Computed values

A free-standing 1.09 nm thick (112) film of NbP (space group I41md) (10 atomic layers, unlike faces with the top one Nb-terminated, with 3.4 O atoms/nm² adsorbed in an ordered layer on the top face, 300 K, current along [11-1]) was studied in r2SCAN (remark: not checked against measurements; for the clean film: magnetic here, unlike the bulk, perhaps spuriously; for the clean film: functionals differ widely on its moments), where its fraction of the adsorbate-free film's ballistic conductance along the same lattice direction equals 0.730. Within RPBE on rescaled r2SCAN geometries, a freestanding 1.13 nm thick membrane with (11-20) surface orientation, made of MoP (molybdenum phosphide) (space group P-6m2) (slab of 7 atomic layers, ordered Cl adlayer (5.6 atoms/nm²) on the top surface, 300 K, transport along [1-100]) (remark: not checked against measurements; functionals differ widely on its moments; the adsorbed atoms are so close that they probably repel and overlap; for the clean film: very sensitive to the Fermi level) is found to have a fraction of the adsorbate-free film's ballistic conductance along the same lattice direction of 1.31. Within r2SCAN, a free-standing 0.59 nm thick (001) film of TaAs (space group I41md) (4 atomic layers, unlike faces with the top one Ta-terminated, with 8.4 F atoms/nm² adsorbed in an ordered layer on the top face, 300 K, current along the less conductive in-plane <100> axis) (remark: not checked against measurements; for the clean film: magnetic here, unlike the bulk, perhaps spuriously) is found to have a fraction of the adsorbate-free film's ballistic conductance along the same lattice direction of 0.845. A free-standing 0.71 nm thick (111) film of Al3Sc (space group Pm-3m) (3 atomic layers, with 3.5 Cl atoms/nm² adsorbed in an ordered layer on the top face, 300 K, current along [10-1]) was studied in r2SCAN (remark: not checked against measurements; for the clean film: very sensitive to the Fermi level), where its fraction of the adsorbate-free film's ballistic conductance along the same lattice direction equals 1.03. Within PBEsol on rescaled r2SCAN geometries, a freestanding 0.87 nm thick membrane with (111) surface orientation, made of TiSi2 (titanium disilicide) (space group Fddd) (shortest axis a, longest axis c, slab of 14 atomic planes terminated by Si on both sides, cut 0.28 Å above the next Si plane, top face carrying an ordered H layer at 4.4 atoms nm⁻², at 300 K with current in the [10-1] direction) (remark: not checked against measurements; for the clean film: partly reconstructed from the ideal cut) is found to have a fraction of the adsorbate-free film's ballistic conductance along the same lattice direction of 0.829. Within PBEsol on rescaled r2SCAN geometries, a freestanding 0.69 nm thick membrane with (100) surface orientation, made of NbAs (niobium arsenide) (space group I4_1md) (slab of 4 atomic layers, ordered F adlayer (2.4 atoms/nm²) on the top surface, 300 K, transport along [001]) (remark: not checked against measurements; a slightly lower magnetic state may exist; for the clean film: a slightly lower magnetic state may exist) is found to have a fraction of the adsorbate-free film's ballistic conductance along the same lattice direction of 0.836.